Computed values

[HSE06+rVV10 on r2SCAN+rVV10 geometries] single Mo atom on freestanding GaS monolayer with one S vacancy in the top S layer (remark: the same calculation in r2SCAN+rVV10 missed its lab check): binding energy at the most stable site, relative to the free atom (positive = bound) = 4.77 eV, ΔETS for atom permeation, referenced to the gas-phase atom = -0.45 eV, energy of the lowest-energy site referenced to the adatom on the pristine sheet = -4.19 eV, energy at the through-sheet saddle point with respect to an adatom on the defect-free sheet = 0.13 eV
[DFT-r2SCAN] Cu-for-Si substitution at the Σ11 (113)[1-10] symmetric tilt grain boundary in cubic fluorite-type NiSi2, replacing the most tightly squeezed silicon atom, one solute atom for every 0.72 nm² (remark: not checked against measurements): E_seg vs. substitutional solute in bulk NiSi2 (E_seg < 0: segregation favored) = 0.53 eV
[DFT-r2SCAN] amorphous phase of In-Ga-Zn-O with 1:1:4 cation stoichiometry, In atom (neighbours O at 2.11, 2.16, 2.19, 2.30, 2.31 and 2.33 Å; nearest metal Zn at 3.01 Å; 4.56 Å from the defect) at an O vacancy (charge +1; the missing O was bonded to 1 Ga and 2 Zn; nearest metals Zn at 1.8 Å, Ga at 1.9 Å, Zn at 2.3 Å, Zn at 3.5 Å and Zn at 3.6 Å) (remark: a learned potential made the glass; this form is never the stable one in HSE06): s-like net spin within the atom's PAW radius = 0.002 electrons, np↑ − np↓ within the atomic PAW sphere = 0.002 electrons, net spin of d character in the atom's projector augmented-wave sphere = 0.001 electrons
[HSE06 on r2SCAN+rVV10 geometries] Ga-doped layered hexagonal AlN (83.3% of cation sites, layers held flat), unstressed, disorder represented by a single Ga40Al8N48 quasirandom cell (remark: not checked against measurements): valence band top measured from that of the wurtzite phase, using anion alignment = 0.63 eV, conduction band minimum relative to that of the wurtzite phase, anion-aligned = 0.02 eV
[HSE06 ΔSCF on r2SCAN+rVV10 geometries] NH2/H-terminated Si(100)-(2×1) (one of each per dimer, all NH2 on the same side of the dimer row), surface Si atom (bonded to H and 2 Si, and to O of the adsorbate; 1.6 Å below the adsorbate-free surface's top heavy atom) beside reacted MoO2Cl2 (split into Cl2MoO (on N) and O (on Si)), coverage 0.85 × 10¹⁴ cm⁻² (remark: its lab check passed, but had no case like this; other products may be lower): Si 2p3/2 core ionization energy (relative to the vacuum level of the surface with no adsorbate, calibrated using one experimental peak) = 104.62 eV, binding energy offset of the silicon 2p3/2 photoemission peak from the substrate's own peak = 1.26 eV
[ωB97M-V//r2SCAN+rVV10] clean β-Ga2O3(010), reaction Ga(Me2amd)* + H(Me2amd)(g) → Ga(Me2amd)2* + H* (on O) (Me2amd = N,N'-dimethylacetamidinate) at a top Ga atom (originally bonded to 3 O), 1.37 nm² surface cell (remark: not checked against measurements; a state may be metastable; the surface is metastable, as it has a lower form): reaction energy of the ligand's uptake = -2.55 eV
[r2SCAN+rVV10] isolated slab with 8 metal-atom layers built from bulk P21/c Hf0.5Zr0.5O2 in the (011) orientation, 38 Å² in-plane cell with alternate Hf and Zr layers, 2 O replaced by 2 × 2 F at each of the two surfaces (remark: not checked against measurements): interlayer separation Δz between cation planes 1 and 2 (plane 1 at the surface, two-face average) = 1.583 Å, interlayer separation Δz between cation planes 2 and 3 (plane 1 at the surface, two-face average) = 2.119 Å, interlayer separation Δz between cation planes 3 and 4 (plane 1 at the surface, two-face average) = 1.571 Å, interlayer separation Δz between cation planes 4 and 5 (plane 1 at the surface, two-face average) = 2.134 Å
[r2SCAN-D4/SMD//B3LYP-D4] aqueous Si–O bond cleavage by H2O, assisted by HF, in the low-k organosilicate model cluster Si(OSiH3)2(CH3)-OSiH3, 3 extra explicit H2O, [etchant] = 1 M, direct route, no adduct (remark: this method missed its lab check): ΔG‡ at 25 °C (maximum rise in G from the reactants or any prior minimum) = 93.8 kJ mol⁻¹, decadic logarithm of the Eyring–Polanyi rate per bond in s⁻¹ at 25 °C with etchant at 1 mol dm⁻³ = -3.6
[PBE0-D3(BJ)/SMD//B3LYP-D4 with 12 explicit outer waters] the aqueous equilibrium [Mn(H2O)6]²⁺ + H2PO4⁻ ⇌ [Mn(H2PO4)(H2O)5]⁺ + H2O, ligand, in any protonation state: phosphate (remark: the same calculation in ωB97M-V/SMD missed its lab check; the method's mean absolute error on like measurements is 2.2 log units): log K for binding at 25 °C = 3.0
[r2SCAN with semicore states] a-InGaZnO4, In atom (bonded to 6 O at 2.06 to 2.39 Å), no defects, quench #3 (remark: such values missed their lab check, which had only other elements; a learned potential made the glass): ¹¹⁵In NMR quadrupolar coupling parameter C_Q = -264 MHz
[DFT-r2SCAN] β-Si3N4 (space group P63/m), Al on Si's site next to interstitial H, charge 0, C1 symmetry, local vibrational mode: the 2nd highest of 5, a bend or wag of H across its bond to N: change in harmonic vibrational frequency upon ¹⁵N labeling of one ¹⁴N located 1.06 Å from the H of the defect = -2.5 cm^-1
[RPBE//rev-vdW-DF2] reaction Ni(acac)2* → Ni(CH3C(O)CC(CH3)O)(acac)* + H* on Al/Ni-terminated NiAl(110) precovered with 7.3 CH3 per nm², 1.64 nm² cell, acac: acetylacetonate (remark: the reactant is unbound in this method, so this means little): Ea from the adsorbed reactant = 3.76 eV
[rev-vdW-DF2//r2SCAN+rVV10] amorphous Al2O3 with 7.2 OH per nm², reaction O-H* + Ru(EtCp)2 → O-Ru(EtCp)* + EtCpH (Ru(EtCp)2 = bis(ethylcyclopentadienyl)ruthenium) at a full inhibitor layer of acetylacetone (enol) (bound by Hacac + OH* → C5H7O2* + H2O; 3.6 per nm²), less one molecule per cell,, 1.11 nm² cell (remark: not checked against measurements; one patch of a glass that a learned potential made; the slab has a lower form): reaction energy to the adsorbed products, relative to the separated reactants = 1.91 eV
[CCSD(T) with measured sublimation enthalpies and rev-vdW-DF2's formation energy of the solid] reaction Nb(CH3O)5(g) + 2 SiH4(g) → NbSi2(s) + 5 CO(g) + 23/2 H2(g): reaction enthalpy ΔH at T = 298 K = 5.36 eV
[RPBE//PBE0-D3(BJ)] gas-phase reaction MoOF → MoF + O (remark: not checked against measurements): reaction enthalpy at 298 K = 654.8 kJ mol⁻¹
[rev-vdW-DF2] gaseous C8H24N4O4Si (SMILES CN(C)O[Si](ON(C)C)(ON(C)C)ON(C)C), from the crystal with space group P21/c, 4 formula units per primitive cell: dipole moment = 1.57 D, mean Si–O bond distance = 1.661 Å